First-principles data

C18H16N4O2 (P-1) was studied in GLLB-SC, where its hole effective mass (harmonic mean over directions) equals 5.015 m_0.
InTaO4 (Cmcm) (-2.4% equibiaxial strain in (001), other strain components zero) was studied in AM05, where its hole effective mass (harmonic mean over directions) equals 1.414 m_0.
Within GGA-PBEsol, Ga6AlP6As (R3m) is found to have a hole effective mass (harmonic mean over directions) of 0.241 m_0.
Within WC, scheelite-type CaMoO4 (I4_1/a) ([110]–[001] shear strain: +6.75%) (remark: doubtful) is found to have a hole effective mass (harmonic mean over directions) of 2.093 m_0.
Within TM, RbMgLiTe2 (I-4m2) is found to have a hole effective mass (harmonic mean over directions) of 0.791 m_0.
Within SCAN, ordered AlP0.25As0.25Sb0.5 (I-42m) is found to have a hole effective mass (harmonic mean over directions) of 0.249 m_0.
SiC (P3m1) (+2% uniaxial strain along [1-100], other dimensions held) was studied in r²SCAN, where its hole effective mass (harmonic mean over directions) equals 0.535 m_0, its median optical transition energy E_med equals 7.866 eV, its elastic strain energy equals 6.588 meV/atom and its applied uniaxial stress (σ > 0 for tension) equals 10.18 GPa. Experiment gives unstrained SiC (6H, P63mc) a hole mass of 1 m_e (single overall value).
Within PBEsol+U, ordered Sn0.5Ge0.5O2 (Cm) is found to have a hole effective mass (harmonic mean over directions) of 5.001 m_0.
Within r²SCAN, Hg2NBr (P63/mmc) is found to have a hole effective mass (harmonic mean over directions) of 0.797 m_0.
Within GGA-PBEsol, ordered SrZr0.75Ti0.25O3 (P4/mmm) (external pressure of 2 GPa) (remark: doubtful) is found to have a hole effective mass (harmonic mean over directions) of 1.392 m_0.
Within vdW-DF-cx, ordered In0.4Ga0.6P0.8As0.2 (Cm) (external pressure of 6 GPa) is found to have a hole effective mass (harmonic mean over directions) of 0.198 m_0.
Sr3HfZrO7 (I4mm) (on the lattice of Sr3HfTiO7) was studied in revTPSS, where its hole effective mass (harmonic mean over directions) equals 1.306 m_0.